Simulation summary

Task: estimate the RPBE//r2SCAN+rVV10 result for the reaction Ga(C2H5)3(g) → Ga(C2H5)2* + C2H5* (dissociative adsorption; Ga(C2H5)2 goes to the In adatom and C2H5 to the In rest atom) at an adatom and the nearest rest atom (bare In and bare In) on clean (2×2)-reconstructed InN(0001) with indium adatoms (1.30 nm² cell) (remark: r2SCAN+rVV10 missed its lab check on barriers; a barrierless path may exist; a lower path may exist; its electronic state is in doubt).
Answer: saddle-point energy relative to the separated reactants 0.52 eV

Task: estimate the r2SCAN on r2SCAN+rVV10 geometries result for the reaction Zn-O + H2 → Zn-H + H-O of one molecule with one Zn-O bond in a-ZnSnO3 (at one 2.06 Å bond picked as typical, with the attacked Zn bonded to 5 O, and the leaving O to 2 Sn and 2 Zn at angles of 104°, 109° and 110° to the bond) (remark: barely checked against measurements; a learned potential made the glass; probably about 0.2 eV too low, to judge by coupled cluster on molecules; the search is unsure in glasses with a metal; reducing the cations instead may be far more favourable; the attacked bond doesn't fully break; a higher saddle may lie on the way).
Answer: relative TS energy ΔE_TS (w.r.t. the gas-phase reactant and guest-free glass) 1.75 eV and ΔE‡ relative to the molecule's lowest minimum beside the bond 0.84 eV

Task: estimate the r2SCAN+rVV10 result for the reaction Si-H + HCl → Si-Cl + H2 of one molecule with one Si-H bond in hydrogenated a-SiCN containing 21 atom % H (Si46N32C26H28 supercell) (at one 1.49 Å bond picked for a low transition state and for a low product, with the attacked Si bonded to 1 H, 2 N and 1 C, and the leaving H to 1 Si) (remark: barely checked against measurements; the glass is a bond-switching model; this glass's gap and easiest reactions may be those of defects; probably about 0.2 eV too low, to judge by coupled cluster on molecules).
Answer: relative TS energy ΔE_TS (w.r.t. the gas-phase reactant and guest-free glass) 0.78 eV and ΔE‡ relative to the molecule's lowest minimum beside the bond 1.04 eV

Task: estimate the r2SCAN+rVV10 result for the reaction Si-O + HBr → Si-Br + H-O of one molecule with one Si-O bond in fluorine-doped silicate glass (SiOF) with 7 at% F (Si36F8O68 supercell) (at one 1.59 Å bond picked as typical, with the attacked Si bonded to 1 F and 3 O, and the leaving O to 2 Si at an angle of 153° to the bond) (remark: barely checked against measurements; the glass is a bond-switching model; probably about 0.2 eV too low, to judge by coupled cluster on molecules; the attacked bond doesn't fully break).
Answer: relative TS energy ΔE_TS (w.r.t. the gas-phase reactant and guest-free glass) 1.67 eV and ΔE‡ relative to the molecule's lowest minimum beside the bond 1.91 eV

Q: What does r2SCAN+rVV10 give for the reaction Ta-N + NH3 → Ta-NH2 + H-N of one molecule with one Ta-N bond in amorphous Ta3N5 (at one 2.04 Å bond picked as typical, with the attacked Ta bonded to 6 N, and the leaving N to 4 Ta at angles of 99°, 112° and 127° to the bond) (remark: barely checked against measurements; a learned potential made the glass; other bonds change too; probably about 0.2 eV too low, to judge by coupled cluster on molecules; the search is unsure in glasses with a metal; the attacked bond doesn't fully break)?
A: The relative TS energy ΔE_TS (w.r.t. the gas-phase reactant and guest-free glass) is 2.79 eV.

Q: What does rev-vdW-DF2 on r2SCAN+rVV10 geometries give for the reaction Al-N + NH3 → Al-NH2 + H-N of one molecule with one Al-N bond in a-Al3O3N (lowest found in a search over such bonds) (remark: barely checked against measurements; a learned potential made the glass; probably about 0.2 eV too low, to judge by coupled cluster on molecules; the search is unsure in glasses with a metal; the molecule may have easier ways to react)?
A: The relative TS energy ΔE_TS (w.r.t. the gas-phase reactant and guest-free glass) is 1.35 eV.

Q: What does PBE0-D3(BJ) on r2SCAN+rVV10 geometries give for the reaction C=C + NH3 → C(NH2)-CH of one molecule with one C=C bond in amorphous carbon hydrogenated to 36 at.% H (model composition C96H54) (mean over 3 typical bonds) (remark: barely checked against measurements; the glass is a bond-switching model; probably about 0.2 eV too low, to judge by coupled cluster on molecules)?
A: The relative TS energy ΔE_TS (w.r.t. the gas-phase reactant and guest-free glass) is 3.28 eV and the ΔE‡ relative to the molecule's lowest minimum beside the bond is 3.35 eV.

Q: What does r2SCAN on r2SCAN+rVV10 geometries give for the reaction Mg-O + H2 → Mg-H + H-O of one molecule with one Mg-O bond in a-MgSiO3 (at one 2.01 Å bond picked for a low transition state, with the attacked Mg bonded to 4 O, and the leaving O to 1 Si and 3 Mg at angles of 88°, 91° and 122° to the bond) (remark: barely checked against measurements; a learned potential made the glass; other bonds change too; probably about 0.2 eV too low, to judge by coupled cluster on molecules; the search is unsure in glasses with a metal; includes a lasting rearrangement of the glass; a higher saddle may lie on the way)?
A: The relative TS energy ΔE_TS (w.r.t. the gas-phase reactant and guest-free glass) is 1.33 eV.

Q: What does r2SCAN+rVV10 give for the reaction Ti-O + H2 → Ti-H + H-O of one molecule with one Ti-O bond in a-SrTiO3 (at one 1.84 Å bond picked for a low product, with the attacked Ti bonded to 5 O, and the leaving O to 1 Ti and 4 Sr at angles of 89°, 95°, 105° and 159° to the bond) (remark: barely checked against measurements; a learned potential made the glass; other bonds change too; probably about 0.2 eV too low, to judge by coupled cluster on molecules; the search is unsure in glasses with a metal; reducing the cations instead may be far more favourable; the attacked bond doesn't fully break)?
A: The relative TS energy ΔE_TS (w.r.t. the gas-phase reactant and guest-free glass) is 1.19 eV.

Q: What does rev-vdW-DF2 on r2SCAN+rVV10 geometries give for the reaction As-Se + H2 → As-H + H-Se of one molecule with one As-Se bond in a-As2Se3 (at one 2.46 Å bond picked as typical, with the attacked As bonded to 3 Se, and the leaving Se to 1 Se and 1 As at an angle of 108° to the bond) (remark: barely checked against measurements; a learned potential made the glass; other bonds change too; probably about 0.2 eV too low, to judge by coupled cluster on molecules)?
A: The relative TS energy ΔE_TS (w.r.t. the gas-phase reactant and guest-free glass) is 1.68 eV and the ΔE‡ relative to the molecule's lowest minimum beside the bond is 1.10 eV.

Task: estimate the r2SCAN+rVV10 result for the reaction P=O + HCl → P(Cl)-OH of one molecule with one P=O bond in borophosphosilicate glass with three B and two P to 14 Si (modelled as Si28B6P4O75) (at one 1.45 Å bond picked for a low transition state, with the attacked P bonded to 4 O, and the double bond's O to 1 P) (remark: barely checked against measurements; the glass is a bond-switching model; probably about 0.2 eV too low, to judge by coupled cluster on molecules; the highest of 2 saddles).
Answer: relative TS energy ΔE_TS (w.r.t. the gas-phase reactant and guest-free glass) 0.48 eV and ΔE‡ relative to the molecule's lowest minimum beside the bond 0.99 eV

Task: estimate the r2SCAN on r2SCAN+rVV10 geometries result for the reaction In-O + H2 → In-H + H-O of one molecule with one In-O bond in a-InGaZnO4 (at one 2.19 Å bond picked as typical, with the attacked In bonded to 6 O, and the leaving O to 4 In at angles of 108°, 112° and 139° to the bond) (remark: barely checked against measurements; a learned potential made the glass; other bonds change too; probably about 0.2 eV too low, to judge by coupled cluster on molecules; the search is unsure in glasses with a metal; reducing the cations instead may be far more favourable).
Answer: relative TS energy ΔE_TS (w.r.t. the gas-phase reactant and guest-free glass) 1.76 eV and ΔE‡ relative to the molecule's lowest minimum beside the bond 0.96 eV

Task: estimate the r2SCAN on r2SCAN+rVV10 geometries result for the reaction Si-Si + HCl → Si-Cl + H-Si of one molecule with one Si-Si bond in hydrogenated amorphous silicon, with 10% H (modelled as H12Si108) (at one 2.33 Å bond picked for a low transition state, with the attacked Si bonded to 4 Si, and the leaving Si to 4 Si at angles of 89°, 111° and 134° to the bond) (remark: barely checked against measurements; a learned potential made the glass; other bonds change too; some cells of the glass have a lower form; probably about 0.2 eV too low, to judge by coupled cluster on molecules).
Answer: relative TS energy ΔE_TS (w.r.t. the gas-phase reactant and guest-free glass) 0.50 eV

Q: What does RPBE//r2SCAN+rVV10 give for the reaction N-InMe2* + N2H4 → N-InMe(NHNH2)* + CH4 (co-reactant's ligand exchange; following N-H* + InMe3 → N-InMe2* + CH4; the grafted In is bonded to one N and two NH2 of the surface) on β-Si3N4(0001) with 6.0 NH2 and 6.0 NH per nm² (1.50 nm² cell) (remark: r2SCAN+rVV10 missed its lab check on barriers)?
A: The relative energy of the TS (separated reactants = 0) is 1.30 eV and the reverse activation energy relative to the adsorbed products is 1.67 eV.

Q: What does PBE0-D3(BJ) on r2SCAN+rVV10 geometries give for the reaction W-O + H2S → W-SH + H-O of one molecule with one W-O bond in amorphous WO3 (lowest found in a search over such bonds) (remark: barely checked against measurements; a learned potential made the glass; its cells are open ones, with large voids; probably about 0.2 eV too low, to judge by coupled cluster on molecules; the search is unsure in glasses with a metal; the attacked bond doesn't fully break)?
A: The relative TS energy ΔE_TS (w.r.t. the gas-phase reactant and guest-free glass) is -0.17 eV.

Q: What does HSE06-D3(BJ)//r2SCAN+rVV10 give for the etch step (*O)2(*SiCl)SiCl + Cl(g) → (*O)2SiCl2 + *SiCl• (Cl• breaking the Si-Si dimer bond; O inserted in two of its back bonds) on Si(100)-(2×1), with one Cl on each dimer atom (1.18 nm² cell) (remark: this method missed its lab check on barriers; a lower path may exist; its electronic state is in doubt; semilocal DFT tends to lower or remove radicals' barriers; without the halogen atom's spin-orbit coupling)?
A: The transition-state energy vs. reactants at infinite separation is 0.32 eV.

Q: What does PBE0-D3(BJ) on r2SCAN+rVV10 geometries give for the reaction Si-O + CH3OH → Si-OCH3 + H-O of one molecule with one Si-O bond in amorphous SiO2 with one OH group to six Si (modelled as Si36O75H6) (at one 1.61 Å bond picked as typical, with the attacked Si bonded to 4 O, and the leaving O to 2 Si at an angle of 156° to the bond) (remark: barely checked against measurements; the glass is a bond-switching model; probably about 0.2 eV too low, to judge by coupled cluster on molecules)?
A: The relative TS energy ΔE_TS (w.r.t. the gas-phase reactant and guest-free glass) is 1.64 eV and the ΔE‡ relative to the molecule's lowest minimum beside the bond is 2.05 eV.

Q: What does rev-vdW-DF2 on r2SCAN+rVV10 geometries give for the reaction B-N + HBr → B-Br + H-N of one molecule with one B-N bond in non-crystalline sp² BN (at one 1.44 Å bond picked as typical, with the attacked B bonded to 3 N, and the leaving N to 3 B at angles of 110° and 119° to the bond) (remark: barely checked against measurements; the glass is a bond-switching model; probably about 0.2 eV too low, to judge by coupled cluster on molecules; the highest of 3 saddles)?
A: The relative TS energy ΔE_TS (w.r.t. the gas-phase reactant and guest-free glass) is 2.63 eV and the ΔE‡ relative to the molecule's lowest minimum beside the bond is 2.13 eV.

Q: What does r2SCAN+rVV10 give for the reaction Ge-O + NH3 → Ge-NH2 + H-O of one molecule with one Ge-O bond in a-GeO2 (at one 1.75 Å bond picked for a low transition state, with the attacked Ge bonded to 4 O, and the leaving O to 2 Ge at an angle of 160° to the bond) (remark: barely checked against measurements; a learned potential made the glass; probably about 0.2 eV too low, to judge by coupled cluster on molecules; the product is barely a minimum)?
A: The relative TS energy ΔE_TS (w.r.t. the gas-phase reactant and guest-free glass) is -0.24 eV and the ΔE‡ relative to the molecule's lowest minimum beside the bond is 0.96 eV.

Q: What does r2SCAN+rVV10 give for the reaction Si-N + HCl → Si-Cl + H-N of one molecule with one Si-N bond in Si-rich hydrogenated amorphous silicon nitride (a-SiN:H, 13 at.% H, Si52N56H16 supercell) (at one 1.73 Å bond picked as typical, with the attacked Si bonded to 1 H, 2 N and 1 Si, and the leaving N to 3 Si at angles of 108° and 127° to the bond) (remark: barely checked against measurements; the glass is a bond-switching model; probably about 0.2 eV too low, to judge by coupled cluster on molecules; the highest of 2 saddles; the attacked bond doesn't fully break; a higher saddle may lie on the way)?
A: The relative TS energy ΔE_TS (w.r.t. the gas-phase reactant and guest-free glass) is 1.29 eV and the ΔE‡ relative to the molecule's lowest minimum beside the bond is 1.75 eV.

Task: estimate the r2SCAN on r2SCAN+rVV10 geometries result for the reaction Nb-O + CH3OH → Nb-OCH3 + H-O of one molecule with one Nb-O bond in a-Nb2O5 (at one 1.83 Å bond picked as typical, with the attacked Nb bonded to 5 O, and the leaving O to 2 Nb at an angle of 136° to the bond) (remark: barely checked against measurements; a learned potential made the glass; other bonds change too; probably about 0.2 eV too low, to judge by coupled cluster on molecules; the search is unsure in glasses with a metal; the attacked bond doesn't fully break; includes a lasting rearrangement of the glass; the search may have missed a lower form).
Answer: relative TS energy ΔE_TS (w.r.t. the gas-phase reactant and guest-free glass) 1.06 eV

Q: What does rev-vdW-DF2 on r2SCAN+rVV10 geometries give for the reaction Si-O + HBr → Si-Br + H-O of one molecule with one Si-O bond in a-Hf2Si2O5N2 (at one 1.67 Å bond picked as typical, with the attacked Si bonded to 2 O and 2 N, and the leaving O to 2 Si at an angle of 129° to the bond) (remark: barely checked against measurements; a learned potential made the glass; other bonds change too; probably about 0.2 eV too low, to judge by coupled cluster on molecules; the search is unsure in glasses with a metal; the highest of 2 saddles)?
A: The relative TS energy ΔE_TS (w.r.t. the gas-phase reactant and guest-free glass) is 2.12 eV.

Q: What does HSE06-D3(BJ)//r2SCAN+rVV10 give for the etch step *Ta + *OH + HF(g) → *Ta-F + H2O(g) (HF turning OH into H2O) on amorphous Ta2O5 with 4.7 OH per nm² (at a site with one Ta that starts bonded to O at 1.90, O at 1.90, O at 1.90, O at 2.04, O at 2.09 and O at 2.10 Å, 1.27 nm² cell) (remark: not checked against measurements; a higher saddle may lie on the way; one patch of a glass that a learned potential made; the saddle covers only a later part of the step; the surface is metastable, as it has a lower form)?
A: The relative TS energy (separated reactants = 0) is -0.38 eV.

Task: estimate the r2SCAN on r2SCAN+rVV10 geometries result for the reaction Ge-Se + HF → Ge-F + H-Se of one molecule with one Ge-Se bond in a-GeSe2 (at one 2.4 Å bond picked for a low product, with the attacked Ge bonded to 4 Se, and the leaving Se to 2 Ge at an angle of 79° to the bond) (remark: barely checked against measurements; a learned potential made the glass; probably about 0.2 eV too low, to judge by coupled cluster on molecules; the highest of 2 saddles).
Answer: relative TS energy ΔE_TS (w.r.t. the gas-phase reactant and guest-free glass) 0.93 eV and ΔE‡ relative to the molecule's lowest minimum beside the bond 1.19 eV